First-principles data

hexagonal La3NiWO6S3 (No. 176) was studied in r2SCAN, where its states at Fermi level with spin-orbit coupling equals 0.09 per eV per atom and its cohesive energy with spin-orbit coupling equals 6.20 eV/atom.
tetragonal Hf2CrPt9 (No. 123) was studied in r2SCAN, where its states at Fermi level with spin-orbit coupling equals 0.67 per eV per atom and its cohesive energy with spin-orbit coupling equals 6.00 eV/atom.
Within r2SCAN, SrCu3Sn2 (C2/m) is found to have a states at Fermi level with spin-orbit coupling of 0.36 per eV per atom.
Within r2SCAN, rhombohedral Hf8C4N (No. 166) is found to have a states at Fermi level with spin-orbit coupling of 0.42 per eV per atom and a cohesive energy with spin-orbit coupling of 7.40 eV/atom.
RhSn (P6/mmm) was studied in r2SCAN, where its states at Fermi level with spin-orbit coupling equals 0.28 per eV per atom.
Within r2SCAN, hexagonal Y3NiSn5 (No. 189) is found to have a states at Fermi level with spin-orbit coupling of 0.63 per eV per atom.
tetragonal La5AuZn4 (No. 123) was studied in r2SCAN, where its states at Fermi level with spin-orbit coupling equals 0.88 per eV per atom.
Within r2SCAN, rhombohedral CaPtAl2 (No. 160) is found to have a states at Fermi level with spin-orbit coupling of 0.39 per eV per atom and a cohesive energy with spin-orbit coupling of 4.45 eV/atom.
Within r2SCAN+rVV10, rhombohedral BiCrTe2 (No. 166) is found to have a states at Fermi level with spin-orbit coupling of 0.29 per eV per atom.
tetragonal BaMg2PtAg (No. 107) was studied in r2SCAN, where its states at Fermi level with spin-orbit coupling equals 0.43 per eV per atom.
Within r2SCAN, orthorhombic MoRh5Pt6 (No. 71) is found to have a states at Fermi level with spin-orbit coupling of 1.11 per eV per atom.
monoclinic Pt2Sb (No. 12) was studied in r2SCAN, where its states at Fermi level with spin-orbit coupling equals 0.49 per eV per atom.
Within r2SCAN, orthorhombic Au8ZnIn2 (No. 71) is found to have a states at Fermi level with spin-orbit coupling of 0.29 per eV per atom.
tetragonal HoPt2Si2 (No. 129) was studied in r2SCAN, where its states at Fermi level with spin-orbit coupling equals 0.45 per eV per atom.
Within r2SCAN, monoclinic Sr4Ir2Zn3 (No. 12) is found to have a states at Fermi level with spin-orbit coupling of 0.52 per eV per atom.
Within r2SCAN, tetragonal Y4HfZn5 (No. 123) is found to have a states at Fermi level with spin-orbit coupling of 0.83 per eV per atom and a cohesive energy with spin-orbit coupling of 3.30 eV/atom.
Within r2SCAN, cubic Rh3Sn7 (No. 229) is found to have a states at Fermi level with spin-orbit coupling of 0.38 per eV per atom.
Within r2SCAN, tetragonal La2PdPt4As3 (No. 115) is found to have a states at Fermi level with spin-orbit coupling of 0.51 per eV per atom.
tetragonal Pd7AuTe2 (No. 139) was studied in r2SCAN, where its states at Fermi level with spin-orbit coupling equals 0.63 per eV per atom.
SrPdZn2Sn (Imm2) was studied in r2SCAN, where its states at Fermi level with spin-orbit coupling equals 0.37 per eV per atom.
hexagonal Sc2Zn6Sn3 (No. 189) was studied in r2SCAN, where its states at Fermi level with spin-orbit coupling equals 0.22 per eV per atom.
Within r2SCAN, WPdAu (P4/nmm) is found to have a states at Fermi level with spin-orbit coupling of 0.43 per eV per atom.
rhombohedral Ca4Ag2Au (No. 166) was studied in r2SCAN, where its states at Fermi level with spin-orbit coupling equals 0.77 per eV per atom.
RbPuIrO6 (C2/m) was studied in r2SCAN, where its states at Fermi level with spin-orbit coupling equals 0.13 per eV per atom.